- Ti6CuNi [P4/mmm]: vdW-DF-cx (remark: doubtful: it includes the strain energy of another functional's geometry) mixing energy relative to Ti3Cu and Ti3Ni in the P4/mmm structure 12.22 meV atom⁻¹